Within PBEsol, the Mg₈PdAu₂ (001) surface in Immm (slab thickness = 18.7 Å) is found to have a density of states within about 0.2 eV of the Fermi level of 0.396 states/eV per atom.
Within HSE06, the Cd₂Zn₃S₅ (010) surface in Cm (slab thickness = 7.8 Å) is found to have an electron affinity of 3.57 eV.
the MgZn₂F₆ (101̄0) surface in P3̄1m (slab thickness = 8.8 Å) was studied in r2SCAN+D4, where its electron affinity equals 2.97 eV.
Si-site Sn (site 13 of 13) in Ge₂Si₁₃C in Cm (1 in every 39 substituted) was studied in r2SCAN, where its lattice constant a equals 16.51 Å, its lattice constant b equals 3.789 Å, its lattice constant c equals 12.57 Å, its mean distance from the doped site to its 4 nearest neighbours equals 2.548 Å and its change in volume per atom equals 1.209 %.
Within optPBE-vdW, Cs2InCrI3Cl3 in Fmm2 is found to have a largest spin moment on one atom of 2.948 μB.
the YAgSSe (001) surface in P2₁ (slab thickness = 13.0 Å) was studied in HSE06, where its surface energy equals 0.48 J/m².
Sn substituting for Ga in LaRu2Ga2B in P4/mmm (1 in 8) was studied in r2SCAN+SOC, where its density of states within about 0.4 eV of the Fermi level equals 0.316 states/eV per atom.
La substituting for Sr (next to 12 Al, 1 Ca and 3 Sr) in Sr3CaAl8 in Cm (1 in 9) was studied in PBEsol, where its substitution energy equals -0.63 eV.
Within r2SCAN+D3(BJ), the Sc₂Pd₃Al (101̄0) surface in P3̄m1 (slab thickness = 7.8 Å) is found to have a density of states within about 0.2 eV of the Fermi level of 0.624 states/eV per atom.
VGa₃ in I4/mmm was studied in PET-OMat-S (machine-learned potential), where its volume equals 14.9 Å³ per atom.
Within GAM, a sheet of Nb2MoTe6 in C2/m (2 layers) is found to have a density of states within about 0.2 eV of the Fermi level of 0.383 states/eV per atom.
CsCuAs in C2/m was studied in r2SCAN+SOC, where its calculated band gap equals 0.00 eV.